Calculated properties

Task: estimate the r²SCAN result for GaAlN2 (R-3m) (at 4.5 GPa) (remark: without LO-TO splitting).
Answer: maximum zone-center phonon frequency (no LO-TO splitting) 732 cm⁻¹

Task: estimate the GGA-PBEsol result for Ir2Ru (Immm).
Answer: average volume per atom 13.8 Å^3/atom

Q: What does HSE give for LiYPdPb (F-43m) (lattice parameters set to LiYPdSn values)?
A: The calculated band gap is 0.43 eV.

Q: What does GGA-PBEsol give for Ba3Sc4O9 (R-3)?
A: The calculated direct gap Eg,dir is 3.665 eV.